First-principles data

compound & method & nearest-neighbor Fe distance at the saddle point of the minimum-barrier hop [Å] & adatom height at the transition state of the easiest hop, relative to the clean surface's outermost atom [Å] & Bader partial charge at the lowest-barrier hop's transition state [e] & magnitude of the adatom's Hirshfeld spin moment at the transition state of the lowest-barrier hop [μB] \\
\hline
single Na adatom on the Fe(100) surface & RPBE & 2.98 & 2.66 & 0.69 & 0.08 \\